Li2Hg in P6222, (10-10) surface by r2SCAN => electron work function 3.17 eV
Al3Si2 in Pmma, (001) surface by r2SCAN => electron work function 4.36 eV
NaAu4Ga2(10-1) surface in P21/c by r²SCAN+rVV10 => electron work function 3.68 eV
W2ReTc(221) surface in Fm-3m by PBEsol => electron work function 4.50 eV
Sn3AsTe2(01-11) surface in P-3m1 by PBEsol => electron work function 4.55 eV
SrLaC4(11-2) surface in C2/m by r2SCAN => electron work function 2.31 eV
RbBa3O2(010) surface in Cmcm by r2SCAN => electron work function 2.35 eV
Zr6WRe2(021) surface in Cmcm by r2SCAN => electron work function 3.27 eV
Ta6AlSn(321) surface in Pm-3 by PBEsol => electron work function 4.06 eV
La2BiTe3(001) surface in P-4m2 by r²SCAN+rVV10 => electron work function 4.82 eV
Ca2Rh3In(10-12) surface in P63/mmc by r2SCAN => electron work function 3.08 eV
Pt2Be2Tl(112) surface in I4/mmm by r2SCAN => electron work function 3.93 eV